DFT results

## Rb4ClBr3 in Pm-3m, +2.4% uniaxial strain along [110]
DFT (r2SCAN) results
lowest optical phonon at the zone centre (negative if imaginary): 30.75 cm⁻¹

## orthorhombic Sc3Ir2Ag in Cmmm
DFT-PBEsol results
lowest optical phonon at the zone centre (negative if imaginary): 46.88 cm⁻¹
electron-phonon coupling constant λ: 0.240
electrons' mean free path at 300 K: 11.17 nm

## ThCr2Si2-type SrRh2As2, +3.6% uniaxial strain along [001]
hybrid DFT (HSE06) results
lowest optical phonon at the zone centre (negative if imaginary): 88.89 cm⁻¹

## hexagonal molybdenum digermanide in P6222
DFT (r2SCAN) results
lowest optical phonon at the zone centre (negative if imaginary): 126.8 cm⁻¹